First-principles data

tetragonal intermetallic Mg2Ru2Sn [P4/mbm] was studied in DFT (r2SCAN), where its smallest ruthenium–ruthenium separation d_min equals 2.43 angstrom, its closest Ru–Sn contact distance equals 2.58 angstrom and its closest Mg–Ru contact distance equals 2.84 angstrom. K4Y3MnS8 [R-3m] was studied in r2SCAN+rVV10, where its closest Mn–S contact distance equals 2.59 angstrom, its closest Y–S contact distance equals 2.73 angstrom and its closest K–S contact distance equals 3.12 angstrom. Within r2SCAN+rVV10, monoclinic barium phosphide (Ba5P8) [C2/m] is found to have a smallest phosphorus–phosphorus separation d_min of 2.18 angstrom and a closest Ba–P contact distance of 3.16 angstrom. monoclinic intermetallic Ag2Au5Al3 [C2/c] was studied in DFT (r2SCAN), where its closest Au–Al contact distance equals 2.54 angstrom and its closest Ag–Au contact distance equals 2.85 angstrom. Rh2CrIn [I4/mmm] was studied in DFT (r2SCAN), where its closest Rh–Cr contact distance equals 2.71 angstrom and its closest Rh–In contact distance equals 2.71 angstrom. Within DFT (r2SCAN), Sc2ZrFe4Si4 [Immm] is found to have a closest Fe–Si contact distance of 2.37 angstrom, a closest Sc–Si contact distance of 2.74 angstrom and a closest Zr–Si contact distance of 2.81 angstrom. Within DFT (r2SCAN), rhombohedral cobalt zirconium sulfide (CoZr3S6) [R-3] is found to have a closest Co–S contact distance of 2.47 angstrom and a closest Zr–S contact distance of 2.57 angstrom. Within r2SCAN+rVV10, monoclinic C12H14CaN8 [P21/c] is found to have a closest N–H contact distance of 1.02 angstrom, a closest C–H contact distance of 1.08 angstrom, a closest C–N contact distance of 1.32 angstrom and a closest Ca–N contact distance of 2.46 angstrom.